First-principles data

hydroxylated α-cristobalite SiO₂(101) (single silanols, 4.9 OH/nm²), band of the bend of OH bonded to Si (mixed with the bend of OH bonded to Ga; the lower in wavenumber of 2 such; 2 modes per cell) at the reacting site before the step Ga-O-H* + HfCl4 → Ga-O-HfCl3* + HCl (earlier: GaMe3 binds at O-H and loses Me as CH4, then H2O replaces the grafted group's Me with OH, releasing CH4 (twice)), 1.6 nm² per periodic cell by PBEsol (remark: not checked against measurements; another conformer than in r2SCAN+rVV10; rough, from few k-points) => total in-plane IR intensity per cell (both components added) 39 km/mol